Calculated properties

Fe (Fd-3m)
functional: r2SCAN
average volume of iron atoms by Bader partitioning: 12.3 Å3

VW3Mo2 (Cmmm)
functional: r2SCAN
unscreened plasma energy of the conduction electrons: 6.62 eV
smallest principal value of unscreened ħω_p: 6.52 eV
first (lowest) plasmon energy: 10.84 eV
plasmonic figure of merit −ε′/ε″ at 633 nm: 0.04
solar absorptance αs (opaque): 36 %
daylight transmittance of a 10 nm film: 17 %

Ba3P3Ti (Cmce)
functional: r2SCAN+rVV10
Ti–P nearest-neighbor distance: 2.41 Å
Ba–P nearest-neighbor distance: 3.18 Å

S8Zr21 (I4/m)
functional: r2SCAN
average volume per atom: 19.8 Å³ per atom

Al3Mg2Zn2 (C2/m)
functional: r2SCAN
formation energy from the elements: -0.01 eV atom⁻¹

Li4Y3BiSe8 (R-3m)
functional: r2SCAN
Y 4d orbital occupancy per atom: 1.8
Bi 6s orbital occupancy per atom: 2.0
band center ε_6s − E_VBM of occupied Bi states: -9.76 eV
Bi 6p orbital occupancy per atom: 2.2
Se 4p orbital occupancy per atom: 4.9
band center ε_4p − E_VBM of occupied Se states: -1.82 eV

MgRhSc4 (F-43m)
functional: r2SCAN
Sc 3d orbital occupancy per atom: 1.8
occupied Sc 3d band centre relative to EF: -1.29 eV
Rh 4d orbital occupancy per atom: 8.5
occupied Rh 4d band centre relative to EF: -2.96 eV

InTaCl6 (R-3m)
functional: r2SCAN+rVV10
electron density-of-states effective mass: 8.8 m0
300 K effective density of conduction-band states NC: 6.6e+20 cm^-3
spacing of the two lowest CBs: 0.00 eV
hole effective mass: 1.1 m0
density of states effective mass of holes: 3.3 m0
effective valence band density of states (300 K): 1.5e+20 cm^-3

C16H12 (P21/c)
functional: r2SCAN + SOC
r2SCAN Eg w/ SOC: 2.79 eV

Sr2Rh2Sn (C2/c)
functional: r2SCAN
average volume of strontium atoms by Bader partitioning: 19.6 Å3
average volume of rhodium atoms by Bader partitioning: 27.4 Å3
average volume of tin atoms by Bader partitioning: 28.5 Å3

Sr4IrSn8 (Pmm2)
functional: r2SCAN
Ir 5d orbital occupancy per atom: 8.3
occupied Ir 5d band centre relative to EF: -2.80 eV
Sn 5s orbital occupancy per atom: 1.6
occupied Sn 5s band centre relative to EF: -7.15 eV
Sn 5p orbital occupancy per atom: 2.9
occupied Sn 5p band centre relative to EF: -2.50 eV

F6LiRb2Ti (Immm)
functional: r2SCAN+U
electron density-of-states effective mass: 18 m0
300 K effective density of conduction-band states NC: 1.9e+21 cm^-3
energy offset of the next same-spin conduction band: 0.00 eV
energy separation to the opposite-spin conduction band minimum: 0.62 eV
hole effective mass: 23 m0
density of states effective mass of holes: 8.8 m0

BrHIRb3 (C2/m)
functional: r2SCAN+rVV10
Rb 4p orbital occupancy per atom: 6.0
band center ε_4p − E_VBM of occupied Rb states: -11.23 eV
H 1s orbital occupancy per atom: 1.6
band center ε_1s − E_VBM of occupied H states: -0.44 eV
I 5p orbital occupancy per atom: 5.7
band center ε_5p − E_VBM of occupied I states: -2.45 eV

GeMnO6Ti (P4_2nm)
functional: r2SCAN+U
energy above the hull (EAH): 22 meV/atom
ρ_calc: 5.16 g cm⁻³

Li2Na3O6Ru (C2/m)
functional: r2SCAN
formation energy from the elements: -1.55 eV atom⁻¹

Ag2F8ScSr (P-1)
functional: r2SCAN
Vzz at the Ag nucleus: -10.7 ×10²¹ V/m²
Ag quadrupolar asymmetry parameter ηQ: 0.64
Vzz at the Sr nucleus: 4.52 ×10²¹ V/m²
Sr quadrupolar asymmetry parameter ηQ: 0.92
Sr quadrupolar coupling constant CQ (absolute value): 33.3 MHz
Sr NQR frequency ν_NQR (highest line): 5.15 MHz